DFT results

solid In(C4H10NO)(Me)2 (C4H10NO has SMILES CNCCC[O-]), molecular crystal, space group P21, 2 formula units per primitive cell, hypothetical packing copied from the Ga analogue | r2SCAN+rVV10//rev-vdW-DF2 (remark: the same calculation in rev-vdW-DF2 missed its lab check on differences between like compounds; melting and decomposition are ignored; the real compound may be bridged, and far less volatile; a very soft mode may overstate the entropy and pressure) | log10 of the vapor pressure in Pa (25 °C): -4.6 | log10 of the vapor pressure in Pa (100 °C): -0.3 | log10 of the vapor pressure in Pa (150 °C): 1.7 | log10 of the vapor pressure in Pa (200 °C): 3.2 | sublimation temperature at a vapor pressure of 1 Torr: 436 K